DFT results

We ran v2-sregTM on Co$_{3}$Si (space group P6$_{3}$/mmc) and found that its calculated band gap E$_{g}$ is 0.00 eV. Experiment gives Co3Si (phase not stated) a band gap of 0 eV (metallic, no gap).
When Al$_{2}$Cu$_{3}$Ti$_{3}$Ni$_{2}$ (space group Pm) is calculated with EAM (force field), the B$_{0}$ is 88 GPa.
When ordered ScTa$_{0.5}$Nb$_{0.5}$N$_{2}$O (space group Pm) is calculated with B3LYP, the calculated band gap E$_{g}$ is 3.72 eV.
We ran r2SCAN50 on ordered In$_{0.8}$Al$_{0.2}$P$_{0.6}$Sb$_{0.4}$ (space group Imm2) and found that its V/N is 27.1 Å3/atom.